Calculated properties

CsLi2AsBr6 [#148] / optB88-vdW / lowest optical phonon frequency at Γ (imaginary shown as negative) 37.09 1/cm